When trigonal Ge₃Ga₃Sb₃SeS₂ [P31m, no. 157] (+2% uniaxial strain along [11-20]) is calculated with r2SCAN+D3(BJ), the unit cell dimension c is 7.889 Å, the density is 4.892 g/cc, the nearest-neighbor distance averaged over all atoms is 2.467 Å, the shortest Sb–X distance (X in the first shell) is 2.598 Å, the maximum first-shell bond length around antimony is 2.613 Å and the average strain perpendicular to the loading direction is -0.679 %.

When GaAl2N3 [I-4m2] (+2.4% uniaxial strain along [100]) is calculated with r2SCAN, the unit cell dimension c is 13.01 Å, the density is 4.220 g/cc, the nearest-neighbor distance averaged over all atoms is 1.905 Å, the shortest Ga–X distance (X in the first shell) is 1.951 Å, the maximum first-shell bond length around gallium is 1.961 Å and the average strain perpendicular to the loading direction is -0.601 %.